DFT results

Q: What does GGA-PBEsol give for B solute atom at the [001] symmetric tilt Σ5 (310) grain boundary in face-centred cubic Ir (one solute atom per 0.94 nm²) (remark: the same calculation in r2SCAN missed its lab check)?
A: The min E$_{seg}$ vs. interstitial solute in bulk Ir (E$_{seg}$ < 0: segregation favored) is -1.95 eV.

Task: estimate the r²SCAN result for N at the Ir(111)/TiN(001) coincidence interface (most stable interstitial site, one solute atom per 1.02 nm², matched at 16:11 surface cells, rotated by 4.3°, TiN strained by 3.6% and 0.3%) (remark: not checked against measurements; an idealized interface, with no sites tried inside the TiN).
Answer: segregation energy relative to an interstitial site in bulk Ir (negative = favorable segregation) -1.98 eV